FeGa [R-3m, rhombohedral], Os incorporated on the Fe sublattice (Os_{Fe}) (site 2 of 3), 1 out of 13 by HSE => density of states within about 0.4 eV of the Fermi energy 0.264 states/eV per atom, spin polarization near the Fermi level -47.31 %, net spin magnetic moment per cell 30.92 μ_B, maximum local spin moment 2.968 μ_B
Mg4STe3 [Pmm2, orthorhombic], Cl incorporated on the S sublattice (Cl_{S}), 1 out of 4 by MACE-MPA-0 (machine-learned potential) (remark: doubtful) => substitution energy E_sub 0.41 eV
TiRh2Al8 [Immm], neutral Rh vacancy, 33-atom cell by MS-PBEl => density of states within about 0.4 eV of the Fermi energy 0.343 states/eV per atom
Hf2NbAg [P4/mmm] by r²SCAN+D3(BJ)+SOC => density of states within about 0.2 eV of the Fermi energy 0.957 states/eV per atom, mean Fermi speed 3.702 10⁵ m/s
Sn2OF5 [C2/m], N substituting for O, 1 in 4 by r²SCAN => a-axis lattice constant 9.175 angstrom, b-axis lattice constant 6.639 angstrom, c-axis length 8.212 angstrom, avg. dopant–NN distance (3 neighbors) 2.000 angstrom, change in cell volume per atom -2.724 %
PtSi, (110) film, about 8 Å thick, with Al for the outermost Si by HSE => density of states within about 0.2 eV of the Fermi energy 0.302 states/eV per atom
TiSnPt2Se8, isolated sheet by r²SCAN => a-axis lattice constant 3.707 angstrom, b-axis lattice constant 12.57 angstrom, thickness between the outermost atoms 3.171 angstrom
Sc3Si5 [P31m], neutral Sc interstitial, 24-atom cell by DFT-LDA (remark: doubtful: the average over energy may be far from the value at the Fermi level itself, and can even change the other way) => density of states within about 0.4 eV of the Fermi energy 0.442 states/eV per atom
TlInF3 [C2/m, monoclinic], (010) surface, thickness t = 4.4 Å by DFT-LDA => calculated minimum direct band gap 3.165 eV
bismuth phosphide [P2/m, monoclinic], neutral P monovacancy (V_{P}), 32-atom simulation cell, Bi-rich chemical potentials by GGA-PBEsol => defect formation enthalpy ΔHf 1.17 eV
Sr2YSbO6 [R-3, rhombohedral], (11-20) surface, thickness t = 8.8 Å by HSE => surface energy γ 1.20 J m⁻²
ZrFe6Ge6 [P6/mmm, hexagonal], (10-11) surface, thickness t = 11.3 Å by GGA-PBEsol (remark: not the ground state) => net spin moment 0.74 Bohr magnetons per atom
SrAcFeO4 [I4mm, tetragonal] by GGA-PBEsol => density of states within about 0.4 eV of the Fermi energy 0.340 states/eV per atom, spin polarization near the Fermi level -43.77 %, maximum local spin moment 2.863 μ_B
PtTa2Se6 [C2/m, monoclinic] by r²SCAN+rVV10 => density of states within about 0.4 eV of the Fermi energy 0.152 states/eV per atom
Li3H3N2 [Pm, monoclinic] by HSE => calculated largest gap near EF 3.333 eV, calculated ε(lowest unoccupied) − ε(highest occupied) 3.333 eV
aluminum phosphate [Cmcm, orthorhombic], Ge incorporated on the P sublattice (Ge_{P}), 1 out of 8 by r²SCAN => net spin magnetic moment per cell 1 μ_B, maximum local spin moment 0.292 μ_B